DFT results

LDA run on Se1 Zn1 (P6222, hexagonal) finished: calculated electronic band gap = 0.41 eV [measured: Se1 Zn1 (phase not stated): band gap 2.7 eV (300 K, direct; zincblende and wurtzite not distinguished)]
PBEsol run on Dy1 Ir1 Si3 (I4mm, tetragonal) finished: calculated density = 8.693 g/cm^3, avg. NN distance rNN = 2.474 Å, cell parameter a = 4.137 Å, lattice parameter c = 9.797 Å, average Dy-site bond length (17 nearest neighbors) = 3.198 Å
r2SCAN+SOC run on Ag1 Ba1 Ge3 (I4mm, tetragonal) finished: DOS near EF (about ±0.2 eV) = 0.232 states/eV per atom
PET-MAD-S 1.6 (machine-learned potential) run on Ac1 K1 Pb1 Se4 Sn1 (I-4m2, tetragonal) (remark: doubtful: the cell and its end members may not have kept one structure) finished: mixing energy relative to KAcPb2Se4 and KAcSn2Se4 in the I4/mmm structure = 0.843 meV/atom